Computed values

lammerite (Cu3(AsO4)2) (P21/c), As and Cu on each other's sites, charge: 0 / r²SCAN (remark: ends as another defect, in which an exchanged atom lies far from the site that it was given) / close anti-site pair energy 4.06 eV
orthorhombic-I ZrO2 (Pbca), O and Zr on each other's sites, charge: 0 / r²SCAN (remark: ends as another defect, in which an exchanged atom lies far from the site that it was given) / close anti-site pair energy 15.04 eV
ZrIn₂ (I4₁/amd), In–Zr exchange defect, charge: 0 / r²SCAN / close anti-site pair energy 1.66 eV
Ti₂InN (P6₃/mmc), In–Ti exchange defect, charge: 0 / r²SCAN / close anti-site pair energy 3.62 eV
Ba2CuO2Cl (R-3m), Ba and Cu on each other's sites, charge: 0 / r²SCAN (remark: ends as another defect, in which an exchanged atom lies far from the site that it was given) / close anti-site pair energy 2.23 eV
MnAl6 (Cmcm), Al and Mn on each other's sites, charge: 0 / r²SCAN / close anti-site pair energy 1.29 eV
Ba₂NF (R3̄m), F–N exchange defect, charge: 0 / r²SCAN / close anti-site pair energy 0.85 eV
CoTi4S8 (C2/m), Co and Ti on each other's sites, charge: 0 / r²SCAN / close anti-site pair energy 1.05 eV
gamma-CuTi-type TiAg, Ag–Ti exchange defect, charge: 0 / r²SCAN / close anti-site pair energy 1.67 eV
Sc₂AsSe (P6₃/mmc), As–Sc exchange defect, charge: 0 / r²SCAN / close anti-site pair energy 10.52 eV
Ba2Ni7F18 (P-1), Ba and Ni on each other's sites, charge: 0 / r²SCAN+U (remark: ends as another defect, in which an exchanged atom lies far from the site that it was given) / close anti-site pair energy 3.29 eV
YZnSn₂ (P4/nmm), Sn–Zn exchange defect, charge: 0 / r²SCAN / close anti-site pair energy 0.94 eV
Ru5Si3 (Pbam), Ru and Si on each other's sites, charge: 0 / r²SCAN / close anti-site pair energy 1.01 eV
ScSb₃S₆ (P2₁/m), Sb–Sc exchange defect, charge: 0 / r²SCAN+rVV10 / close anti-site pair energy 0.49 eV
CuHg₂GaTe₄ (I4̄2m), Cu–Hg exchange defect, charge: 0 / r²SCAN+rVV10 / close anti-site pair energy 0.04 eV
TiBe12 (I4/mmm), Be and Ti on each other's sites, charge: 0 / r²SCAN / close anti-site pair energy 3.97 eV
Zr₃Co (Cmcm), Co–Zr exchange defect, charge: 0 / r²SCAN / close anti-site pair energy 1.67 eV
Ag₂RhF₆ (P4₂/mnm), Ag–Rh exchange defect, charge: 0 / r²SCAN / close anti-site pair energy 1.06 eV
Cs₅Sr (Cmmm), Cs–Sr exchange defect, charge: 0 / r²SCAN / close anti-site pair energy -0.13 eV
V₂IrB₂ (Pnnm), iridium–vanadium anti-site defect pair, charge: 0 / r²SCAN / close anti-site pair energy 0.93 eV
La₃Cu₃Bi₄ (I4̄3d), Bi–Cu exchange defect, charge: 0 / r²SCAN+rVV10 / close anti-site pair energy 4.62 eV
Y5Ir2 (C2/c), Ir and Y on each other's sites, charge: 0 / r²SCAN / close anti-site pair energy 4.68 eV
HoFe₄Al₈ (I4/mmm), Al–Fe exchange defect, charge: 0 / r²SCAN / close anti-site pair energy 0.69 eV
La2ScTaO7 (Imma), Sc and Ta on each other's sites, charge: 0 / r²SCAN / close anti-site pair energy -0.12 eV